According to WC, tetragonal copper dialuminide (#123) (fixed IrAl2 cell) has a density of states within about 0.2 eV of the Fermi level of 0.343 states/eV per atom and a mean Fermi velocity of 9.787 10⁵ m/s.